DFT results

formula & case & theory & remark & Bader charge of Zr (ground state) [e] & Bader charge of Zr (with the core hole, counting its charge) [e] \\
\hline
hydroxylated monoclinic ZrO$_2$ ($\bar{1}$11) facet with 4.5 μ-OH groups per nm² & surface Zr atom (bonded to 6 O, and to N of the adsorbate; 1.3 Å below the adsorbate-free surface's top heavy atom) beside the adsorbed product of the step O-H* + O-Zr(NMe2)3* → (O)2Zr(NMe2)2* + HNMe2 (earlier: Zr(NMe2)4 binds at O-H and loses NMe2 as HNMe2), coverage = 0.75/nm2 & r2SCAN on r2SCAN+rVV10 geometries & the product may have lower forms & 2.62 & 2.65 \\